Computed values

[DFT (PBEsol)] Nb2AsP (C2, #5), Hf_Nb (site 5 of 5), substituted fraction x = 1/16 (remark: doubtful): substitutional energy = -0.12 eV
[DFT (r2SCAN)] ZrPtPd2(001) surface (Cmcm, #63), d_slab = 6.9 Å: electron work function = 4.87 eV
[SCAN+rVV10] Zr2Pd2Ag2InAl (P-4m2): near-Fermi-level density of states (DOS, window half-width ≈ 0.4 eV) = 0.393 states/eV per atom
[hybrid DFT (HSE06)] Y4AsSe3 (I4/mmm, #139), Zr_Y (next to 2 As and 4 Se), substituted fraction x = 1/16 (remark: doubtful: it includes the strain energy of another functional's geometry): substitutional energy = 1.77 eV
[DFT (r2SCAN)] EuAgP (P63/mmc, #194): near-Fermi-level density of states (DOS, window half-width ≈ 0.4 eV) = 1.930 states/eV per atom, near-EF spin polarization = 99.16 %, maximum local spin moment = 6.912 μ_B
[DFT (r2SCAN)] BiGaTeO6 (P312), (11-20) surface, 5.2 Å film: surface energy = 1.12 J/m^2
[r²SCAN+rVV10] Rb2MgZn2Se4(010) surface (C2/m, #12), d_slab = 8.0 Å: surface energy = 0.60 J/m^2
[DFT (r2SCAN)] Sn2GeSi11 (Cm, #8), In_Sn (site 1 of 2), substituted fraction x = 1/6: theoretical highest occupied to lowest unoccupied eigenvalue gap = 0.000 eV